Computed values

At the r2SCAN+rVV10 level, ordered Mg$_{0.5}$Cd$_{0.5}$Se (space group R3m, rhombohedral) shows a mean Bader basin volume (Mg) of 6.9 Å³, a mean Bader basin volume (Cd) of 21.9 Å³ and a mean Bader basin volume (Se) of 40.0 Å³. At the r²SCAN level, BiMgSc$_2$O$_6$ (space group R3, rhombohedral) shows a formation energy of -2.76 eV per atom. According to r²SCAN, SrMnGe (space group P4/nmm) has a mean spins with what they induce (Mn) of 4.54 μB. At the r2SCAN + SOC level, CaSnIrO$_6$ (space group P$\bar{3}$1c, trigonal) shows a magnetic anisotropy constant of 12.1 MJ/m³ and a magnetic anisotropy energy of 9.1 meV per magnetic atom.